Calculated properties

[r²SCAN+rVV10] La4 N2 Se3 in C2/c, monoclinic, (110) surface plane, LaN termination above Se: occupied surface-state energy relative to the VBM = 0.15 eV, average surface stress (f_xx + f_yy)/2 (positive in tension) = 1.4 N/m
[HSE06 hybrid DFT] h-boron nitride, B-site Mn: PL band width W(300 K) for hole capture by the -1 state = 0.56 eV
[r2SCAN meta-GGA] Sc2Al in P63/mmc, (0001) surface, ending in Sc over ScAl: work function φ = 2.68 eV
[HSE06 hybrid DFT] neodymium hydroxysulfate in P21/c, monoclinic, Nd-site Zr (remark: 4f levels left out): trap level E_t − E_v (0/+) = 4.84 eV, trap depth E_c − E_t (0/+) = 2.55 eV, trap level E_t − E_v (−/0) = 6.69 eV, trap depth E_c − E_t (−/0) = 0.70 eV
[r²SCAN+rVV10 with HSE06 band edges] trigonal tellurium, substitutional O, at the allowed chemical potentials that minimize its formation energy: E_form (E_F at midgap) = 1.43 eV
[DD-RSH-CAM] S3 Sr2 Zn1 in Pnma, orthorhombic, Sr antisite on the Zn site: trap level E_t − E_v (+/2+) = 0.28 eV, trap depth E_c − E_t (+/2+) = 3.79 eV, trap level E_t − E_v (0/+) = 0.45 eV, trap depth E_c − E_t (0/+) = 3.62 eV
[HSE06 hybrid DFT] B12 Br1 Cs3 H12 in R-3m, rhombohedral, (01-12) surface plane, a half-occupied layer of Cs termination above 2 H, from the bulk band edges: valence band maximum below the vacuum level = 6.14 eV
[r²SCAN+rVV10] Br6 Ca1 Rb4 in R-3c, rhombohedral, (01-12) surface plane, a half-occupied layer of Rb termination above Br, from the bulk band edges: valence band maximum below the vacuum level = 5.23 eV